Formula & Case & Functional & Remark & Ru 3d5/2 core-electron binding energy (CEBE) from E$_{F}$ on a scale anchored to one measured line [eV] & Ru 3d5/2 CLS relative to the substrate component [eV] \\
\hline
Ru(0001) surface with a 1/4 ML p(2×2) oxygen adlayer in hcp hollow sites & surface Ru atom (bonded to O and 9 Ru, and to Ga of the adsorbate; 1.1 Å below the adsorbate-free surface's top heavy atom; one of 3 alike) beside reacted GaMe3 (split into CH3Ga (on Ru) and 2 × CH3 (on Ru)), coverage 0.99 per nm² & PBEsol ΔSCF on r2SCAN+rVV10 geometries & its lab check passed, but had no case like this; other products may be lower & 279.89 & -0.10 \\